DFT results

Task: estimate the HSE06 hybrid DFT result for GaIn5P4Sb2 (space group Cm, no. 8) ((001) in-plane biaxial strain of -1.6%).
Answer: calculated bandgap 0.47 eV

Q: What does HSE06 hybrid DFT give for TlY3 (space group Pm-3m, no. 221) ((111) in-plane biaxial strain of +0.75%)?
A: The calculated bandgap is 0.00 eV.

Q: What does MACE-MPA-0 (machine-learned potential) give for TiCu2MgTe4 (space group I-4, no. 82)?
A: The B0 is 43 GPa.

Task: estimate the M06-SX result for TaRh (space group P21/m).
Answer: calculated bandgap 0.00 eV
As measured, TaRh (phase not stated) has a band gap of 0 eV (a metal, no gap).

Q: What does HSE06+D3(BJ) give for C4H21NO6 (space group P21/m, no. 11) (0.5 GPa) (remark: doubtful)?
A: The harmonic average of the effective mass of holes over crystal directions is 4.569 mₑ.

Task: estimate the HSE06 hybrid DFT result for Ag3Ir6Ru (space group P3m1, no. 156).
Answer: calculated bandgap 0.00 eV

Q: What does r2SCAN meta-GGA give for Ti2PtAl3 (space group P63/mmc)?
A: The formation energy from the elements is -0.78 eV per atom.

Task: estimate the DFT (PBEsol) result for PtCu4In (space group P-6m2).
Answer: formation energy from the elements 0.02 eV per atom